DFT results

| Crystal | Space group | Case | Functional | Remark | Density of electronic states g(E) within roughly 0.4 eV on either side of the Fermi level [states/eV per atom] |
|---|---|---|---|---|---|
| BaScP2O8 | P-3m1 | neutral Li interstitial, 36-atom cell | LDA | - | 0.613 |
| Ag8CuIn3 | P3m1, trigonal | neutral Ag_{Cu}, supercell of 48 atoms | r2SCAN+rVV10+SOC | doubtful: the cells may differ in a second way, such as a distortion that only some of them made, so their differences needn't come from the stated change | 0.260 |
| ScCuAlSn | Pmmm, orthorhombic | - | GGA-PBEsol | - | 0.367 |
| ordered In1.5Ga0.5S2Te | Cm, monoclinic | neutral S_{i}, supercell of 30 atoms | HISS | - | 0.002 |